Q: What does r2SCAN give for Hf₃WO₈ [#65] (remark: doubtful)?
A: The N(E) within ~0.4 eV of EF is 0.504 states/eV per atom.

Task: estimate the r2SCAN result for CuSiO₃ (copper(II) metasilicate) [#44].
Answer: magnetization M 0.20 μB/atom

Task: estimate the MACE-MPA-0 (machine-learned potential) result for TiNb3Co8 [P-4m2].
Answer: lowest q = 0 optical phonon frequency ν_opt (minus sign if imaginary) 66.73 1/cm

Q: What does PBE give for CoNi2Ge6 [I4/mmm] (+1% biaxial strain in the (001) plane)?
A: The N(E) within ~0.2 eV of EF is 0.416 states/eV per atom, the E_strain is 1.338 meV/atom and the mean biaxial stress (tension positive) is 1.425 GPa.

Q: What does PBE give for TiSiC2 [P-4m2]?
A: The reciprocal of the direction-averaged inverse hole effective mass is 1.233 m₀, the Voigt–Reuss–Hill shear modulus is 61.83 GPa, the VRH Young's modulus is 166.4 GPa, the elastic stiffness coefficient c11 is 345.1 GPa and the elastic stiffness coefficient c12 is 61.48 GPa.

Task: estimate the r2SCAN result for CoGe (cobalt monogermanide) [#62].
Answer: N(E) within ~0.2 eV of EF 0.771 states/eV per atom

Task: estimate the PBE result for ZrRuC [P-62m] (-1.2% biaxial strain in the (11-20) plane).
Answer: relative change in the (112̄0) interplanar spacing 1.035 %

Q: What does PBEsol give for TiSiO₄ (titanium orthosilicate) [#65]?
A: The CBM effective mass is 0.82 m₀.

When GaPO4 (P3121) is measured, the formation enthalpy is -1413 kJ/mol (trigonal).
Q: What does PBE give for α-GaPO4 [P3121]?
A: The E_f is -2.10 eV per atom.

Task: estimate the rev-vdW-DF2 result for NiP₂GeSe₆ [#5].
Answer: atomic volume 23.2 Å3/atom

Q: What does r2SCAN give for ZnSn₂Pb₃S₆ [#99] (at 1.5 GPa)?
A: The dilatation ΔV/V is -3.099 %.

Q: What does PBEsol give for Al₈BC₅ [#166] (uniaxial strain ε = +0.8% along [0001])?
A: The cell length a is 3.362 Å, the length of lattice vector c is 50.95 Å, the density is 2.864 g/cm³, the mean NN distance is 1.990 Å, the smallest first-neighbour distance of carbon is 1.932 Å and the maximum first-shell C–neighbour separation r_max is 2.210 Å.

Q: What does LDA give for a sheet of MoSe2 (-1.2% uniaxial strain in its plane, at right angles to a shortest lattice vector)?
A: The E_strain is 1.645 meV/atom and the 2D uniaxial stress σ (positive in tension) is -1.448 N/m.

Q: What does r2SCAN give for D022 hafnium trialuminide [#139]?
A: The B0 is 116 GPa.

Task: estimate the PBE result for LiAsF₆ (lithium hexafluoroarsenate(V)) [#148] ((101̄0) plane strained biaxially by +3%, remaining dimensions unchanged).
Answer: CBM effective mass 1.24 m₀

Task: estimate the HSE03 result for KBiHfTiO6 [F-43m].
Answer: computed smallest direct gap 2.307 eV